DFT results

a single Os adatom on monolayer 1T-HfS2 / DFT (PBEsol) (remark: the same calculation in r2SCAN+rVV10 missed its lab check on barriers; assumes that the spin changes freely along the path) / hopping diffusion barrier in the easiest direction 0.625 eV
an N dangling bond (backed by three Ga) with Se in place of the N near the interface of Si3N4 on the polar faces of GaN, 1.1 Å into the GaN from interface 2, the N face, (000-1), of GaN against Si3N4 / r2SCAN meta-GGA (remark: one site in one model; shallow levels aren't counted; the defect moves or rebonds away from this site; its depth differs with its charge) / stable charge with the Fermi level at the VBM of GaN 2 e / stable charge with the Fermi level at the CBM of GaN 0.00 e
glassy In₂O₃, O atom (bonded to 3 In at 2.07 to 2.23 Å) (the higher in coupling of 2 such), no defects, quench #6 / LAK on r2SCAN geometries (remark: such values missed their lab check; a learned potential made the glass) / quadrupole coupling C_Q of ¹⁷O 5.35 MHz
IrSi [Pnma], ruthenium replacing iridium / r2SCAN meta-GGA (remark: not checked against measurements) / solution energy (against bulk Ru and bulk Ir) 0.39 eV
amorphous Ga-Zn-O with Ga:Zn = 5:1, Ga atom (neighbours O at 1.82, 1.82, 1.82 and 1.95 Å; nearest metal Ga at 3.00 Å; 2.41 Å from the defect) at interstitial H (charge +1; as a hydroxyl; nearest metals Ga at 2.4 Å, Ga at 2.4 Å, Ga at 2.4 Å, Ga at 2.5 Å and Ga at 2.9 Å) / r2SCAN meta-GGA (remark: such values missed their lab check; a learned potential made the glass) / quadrupole coupling C_Q of ⁷¹Ga 28.0 MHz / field-gradient asymmetry η 0.61
monoclinic ZrO₂, rhodium replacing zirconium / r2SCAN meta-GGA (remark: the spin is unsure) / unpaired electrons (charge -5) 0.0
amorphous SiOCN (hydrogen content 11 at.%, cell composition Si₄₀O₄₀N₁₈C₁₀H₁₄), reaction Si-O + HBr → Si-Br + H-O of one molecule with one Si-O bond, transition state of the reaction at one 1.63 Å bond chosen for a low-energy saddle point, where the Si under attack has 4 O neighbours and the leaving O has 2 Si, its other bond lying at 156° to this one / r2SCAN+rVV10 (remark: the glass is a bond-switching model) / imaginary wavenumber with the rest of the glass held still 24 cm-1 / distance from the attacked Si to the leaving O 1.85 Å / distance from the attacked Si to the molecule's Br 2.66 Å / distance from the molecule's Br to the transferred H 2.03 Å / distance from the leaving O to the transferred H 1.02 Å
ordered Hf₀.₅Zr₀.₅O₂ [Pc], complex of aluminum replacing zirconium and fluorine replacing oxygen, polar orthorhombic phase, Hf and Zr in alternate (001) planes, charge +1, spin 1/2, on the O site with 2 Hf and 1 Zr at a mean 2.11 Å, about C1 symmetry, nucleus: Zr with 7 O at 2.08 to 2.26 Å, 3.6 Å from the atom with the most spin / PBEsol on HSE06 geometries (remark: a lower, rearranged state exists; the isotropic part lacks core polarization) / axial ⁹¹Zr hyperfine coupling b (A∥ = a + 2b) -0.33 MHz